First-principles data

Calculations on TlGaSeTe [Pm] with DFT-PBEsol yield an energy relative to the Fmmm ordering of 0.025 meV per atom. Calculations on Sc3InN4 [C2/c] with DFT-PBE yield an energy relative to the Fmmm ordering of -7.755 meV per atom.